According to DFT-HSE06, paramontroseite VO2 in Pnma ((001)-plane biaxial strain: -2%) has a net moment of 0.33 μB/atom.
At the DFT-HSE06 level, AuGeAs2 in C2/m shows a density of states within about 0.2 eV of the Fermi level of 0.255 states/eV per atom, a mean Fermi velocity of 10.30 10⁵ m/s, a shear modulus (Hill average) of 38.04 GPa, a Young's modulus (Hill average) of 97.16 GPa, a Poisson's ratio (Hill average) of 0.277 and a longitudinal speed of sound in a polycrystal of 3.780 km/s.